GGA-PBEsol run on SrGeN₂ (space group P2₁/c), (001) facet, 7.9 Å thick layer finished: computed band gap = 1.4 eV
PBEsol+DMFT run on ZrTiAs2 (space group R3m), (11-20) surface, 5.5 Å film finished: largest lasting moment of a d shell in the paramagnet = 0.170 μB, largest instantaneous moment of a d shell = 1.615 μB, mass enhancement of the quasiparticles = 1.111
PET-OMAD-S (machine-learned potential) run on Pb₅Mg₃S₈ (space group Amm2), neutral Pb vacancy (V_Pb) (site 2 of 4), supercell size: 32 atoms, reference: pure elements finished: defect formation energy = 1.6 eV
HSE run on AuLiP₂ (space group Cc), neutral Au vacancy (V_Au), 32-atom supercell finished: computed widest gap near the Fermi level = 0.547 eV, computed gap between filled and empty levels = 0.000 eV
r²SCAN+D3(BJ) run on Ca2Au3Bi (space group P6/mmm), Sc substituting for Ca (next to 12 Au and 2 Ca), 1 in 12 (remark: doubtful) finished: density of states within about 0.4 eV of the Fermi level = 0.322 states/eV per atom
r²SCAN+SOC run on Sn₂MgSb₂ (space group Cmc2₁) (remark: doubtful) finished: density of states within about 0.2 eV of the Fermi level = 0.165 states/eV per atom
mBEEF run on Ir₃Si (space group I4/mcm), (101) facet, 8.7 Å thick layer finished: work function = 5.3 eV
PET-OMat-S (machine-learned potential) run on Al₄ScY₃ (space group P4/mmm), (110) facet, 12.4 Å thick layer finished: surface energy = 1.1 J/m²
r²SCAN+rVV10 run on VAl12 (space group Im-3), (001) surface, 3.8 Å film finished: computed band gap = 0.0 eV
r²SCAN+D3(BJ) run on TiRb₂F₅ (space group Immm), (010) facet, 12.6 Å thick layer finished: work function = 2.4 eV
GGA-PBEsol run on Rb2PdPtO4 (space group Amm2), (010) surface, 7.3 Å film finished: density of states within about 0.2 eV of the Fermi level = 0.776 states/eV per atom
HSE run on ordered In₀.₅Al₀.₅N (space group Pmn2₁), neutral In vacancy (V_In) (site 1 of 2), supercell size: 32 atoms, reference: pure elements (remark: doubtful: it includes the strain energy of another functional's geometry) finished: defect formation energy = 6.0 eV
HSE run on ordered Sc₀.₈₇₅Ga₀.₁₂₅N (space group C2/m), neutral Ga-on-Sc antisite defect (Ga_Sc) (site 3 of 4), 32-atom supercell finished: computed widest gap near the Fermi level = 1.505 eV, computed gap between filled and empty levels = 1.505 eV
r²SCAN run on La2MnNiO6 (space group P21/c), neutral O interstitial, 40-atom cell finished: net spin moment of the cell = 20 μB, largest spin moment on one atom = 2.763 μB
rMS-RPBEl run on SnPdSc (space group P-62c) (remark: doubtful) finished: density of states within about 0.4 eV of the Fermi level = 0.398 states/eV per atom
GGA-PBEsol run on RuTiBa₂O₆ (space group Fm-3m) (remark: doubtful: two programs disagree under PBEsol) finished: density of states within about 0.4 eV of the Fermi level = 0.309 states/eV per atom, largest spin moment on one atom = 1.136 μB
TM run on InRh₃Mg₃ (space group R-3m), Ir substituting for Rh (Ir_Rh), 1/12 substitution (remark: doubtful: it includes the strain energy of another functional's geometry) finished: substitution energy = 0.5 eV
rev-vdW-DF2 run on Zn₂SbPI₂ (space group Pm) finished: volume = 31 Å³ per atom
HSE12s+SOC run on cadmium pyrophosphate (Cd₂P₂O₇) (space group P-1) finished: computed widest gap near the Fermi level = 5.120 eV, computed gap between filled and empty levels = 5.120 eV
WC run on Sc4GaC2Bi (space group P-6m2), neutral Sc vacancy (site 1 of 2), 32-atom cell finished: density of states within about 0.4 eV of the Fermi level = 0.504 states/eV per atom
GGA-PBEsol run on Al₈Mn₄Sc (space group I4/mmm) finished: density of states within about 0.4 eV of the Fermi level = 0.669 states/eV per atom
vdW-DF run on ordered Ba₀.₅Sr₁.₅Zn (space group P4mm), (110) facet, 5.5 Å thick layer finished: work function = 1.0 eV
r²SCAN run on NaLiMnS2 (space group P1) finished: lattice constant a = 4.012 Å, lattice constant b = 4.012 Å, lattice constant c = 6.743 Å
r²SCAN run on iron tetraboride (FeB₄) (space group P6₃/mmc) finished: net moment = 0.2 μB per atom